| Crystal | Symmetry | System | Theory | Remark | Result |
|---|---|---|---|---|---|
| InGaZnO4 in the amorphous state | - | In atom (with a share of the trapped electrons; neighbours O at 2.14, 2.17, 2.18 and 2.23 Å; nearest metal In at 2.70 Å; 1.75 Å from the defect) at an O vacancy (charge 0; the missing O was bonded to 2 In and 1 Zn; nearest metals In at 1.8 Å, In at 1.8 Å, Zn at 2.9 Å, Zn at 3.4 Å and Ga at 3.6 Å) | r2SCAN ΔSCF | not checked against measurements; a learned potential made the glass | core-level In 3d binding-energy shift (relative to its element's mean in the defect-free film) -0.68 eV |
| bixbyite indium oxide | No. 206 | (H_i–N_O) defect complex, charge 0, atom: In with 5 O at 2.14 to 2.28 Å and 1 N at 2.20 Å, 2.2 Å from the defect | HSE06 ΔSCF on r2SCAN geometries | such values missed their lab check, which had only other elements | core-level In 3d binding-energy shift (relative to the same site in the perfect crystal) -0.20 eV; core-level In 3d binding-energy shift (relative to the mean over In's sites in the perfect crystal) -0.19 eV |
| In-Ga-Zn oxide (amorphous, 10:1:1 metal atomic ratio) | - | In atom (neighbours O at 2.13, 2.16, 2.19, 2.22 and 2.24 Å; H at 1.94 Å; nearest metal In at 3.18 Å; 1.94 Å from the defect) at an O vacancy holding two H (charge 0; as two H on metals; the missing O was bonded to 3 In and 1 Zn; nearest metals In at 2.1 Å, In at 2.2 Å, Zn at 2.3 Å, In at 3.1 Å and In at 3.2 Å) | r2SCAN ΔSCF | not checked against measurements; a learned potential made the glass | core-level In 3d binding-energy shift (relative to its element's mean in the defect-free film) -0.23 eV |